rev-vdW-DF2 gives the reaction TaF5* → TaF4* + F* on Al-terminated Al3Ta(110) precovered with 5.0 C2H5 per nm² (slab area 1.4 × 10⁻¹⁴ cm² per cell) (remark: the layer rearranges into a higher form than its reference, and a lower one may exist) a Ta-F distance in the transition state (breaking bond) of 2.59 Å, a magnitude of the transition state's imaginary frequency (rigid slab) of 65 cm-1, a net Bader charge on the adsorbate in the transition state of -2.22 e and a zero-point correction to the forward barrier of -0.01 eV.